Formula; Space group; Case; Method; Remark; Highest-frequency Γ mode without LO–TO splitting [cm-1]
L12 Co3Ti; Pm-3m; +1.2% (110) biaxial strain; MEAM (force field); without LO-TO splitting; 281